amorphous 2:3:1 indium-gallium-zinc oxide, O atom (bonded to 1 In and 2 Ga; 2.60 Å from the defect) at an O vacancy (charge +2; the missing O was bonded to 3 In and 1 Ga; nearest metals In at 2.4 Å, In at 2.4 Å, In at 2.5 Å, Ga at 2.6 Å and Ga at 2.6 Å)
functional: r²SCAN
remark: such values missed their lab check; a learned potential made the glass; includes a lasting rearrangement of the glass
quadrupole coupling C_Q of ¹⁷O: 5.60 MHz
field-gradient asymmetry η: 0.17

amorphous In-Ga oxide (In:Ga = 1:2), O atom (bonded to 1 In and 1 Ga at 1.77 to 2.01 Å), defect-free, quenched sample 4
functional: r²SCAN with semicore states
remark: such values missed their lab check; a learned potential made the glass
quadrupole coupling C_Q of ¹⁷O: -6.24 MHz

amorphous 2:1:3 indium-gallium-zinc oxide, O atom (bonded to 2 In and 1 Zn; to 1 In, 1 Ga and 1 Zn without the defect; 2.88 Å from the defect) at an O vacancy (charge +2; the missing O was bonded to 1 Ga and 2 Zn; nearest metals Zn at 2.0 Å, Ga at 2.4 Å, Zn at 2.7 Å, Zn at 2.8 Å and Ga at 3.3 Å)
functional: r²SCAN
remark: such values missed their lab check; a learned potential made the glass; includes a lasting rearrangement of the glass
quadrupole coupling C_Q of ¹⁷O: 5.35 MHz
field-gradient asymmetry η: 0.44

amorphous 3:2:1 indium-gallium-zinc oxide, O atom (bonded to 3 In and 1 Zn; 3.71 Å from the defect) at an O vacancy (charge +2; the missing O was bonded to 2 In, 1 Ga and 1 Zn; nearest metals In at 2.3 Å, In at 2.3 Å, Ga at 2.3 Å, Zn at 2.4 Å and Ga at 3.6 Å)
functional: HSE06 on r²SCAN geometries
remark: such values missed their lab check; a learned potential made the glass; includes a lasting rearrangement of the glass
quadrupole coupling C_Q of ¹⁷O: 4.29 MHz

amorphous oxide of Ga and Zn in the atomic ratio 1:1, O atom (neighbours Zn at 1.93 Å (which has 4 O), Ga at 1.94 Å (4 O), Ga at 1.96 Å (5 O); 3.5 Å from the defect) at interstitial H (charge -1; as H on metal; nearest metals Ga at 1.5 Å, Zn at 2.1 Å, Ga at 2.7 Å, Zn at 2.9 Å and Ga at 3.1 Å)
functional: HSE06 on r²SCAN geometries
remark: such values missed their lab check; a learned potential made the glass; usually not the lowest form at this charge
quadrupole coupling C_Q of ¹⁷O: -4.07 MHz
field-gradient asymmetry η: 0.70

amorphous oxide of In and Ga in the atomic ratio 1:5, O atom (bonded to 1 In and 3 Ga; 3.78 Å from the defect) at interstitial H (charge +1; as a hydroxyl; nearest metals Ga at 2.4 Å, Ga at 2.5 Å, Ga at 2.7 Å, Ga at 2.7 Å and In at 3.5 Å)
functional: r²SCAN
remark: such values missed their lab check; a learned potential made the glass; includes a lasting rearrangement of the glass
quadrupole coupling C_Q of ¹⁷O: 2.61 MHz
field-gradient asymmetry η: 0.56

amorphous oxide of Ga and Zn in the atomic ratio 2:1, O atom (bonded to 2 Ga and 1 Zn; 3.51 Å from the defect) at an O vacancy (charge +2; the missing O was bonded to 3 Ga; nearest metals Ga at 2.5 Å, Ga at 3.3 Å, Zn at 3.3 Å, Zn at 3.4 Å and Ga at 3.5 Å)
functional: HSE06 on r²SCAN geometries
remark: such values missed their lab check; a learned potential made the glass; includes a lasting rearrangement of the glass
quadrupole coupling C_Q of ¹⁷O: 6.22 MHz

amorphous Ga-Zn oxide (Ga:Zn = 5:1), O atom (bonded to 3 Ga; 3.74 Å from the defect) at interstitial H (charge +1; as a hydroxyl; nearest metals Ga at 2.3 Å, Ga at 2.4 Å, Ga at 2.7 Å, Ga at 2.9 Å and Ga at 3.1 Å)
functional: HSE06 on r²SCAN geometries
remark: such values missed their lab check; a learned potential made the glass
quadrupole coupling C_Q of ¹⁷O: 5.72 MHz